First-principles data

We ran OFR2 on ScTaB4 in P6/mmm and found that its cell volume per atom is 9.4 Å^3/atom.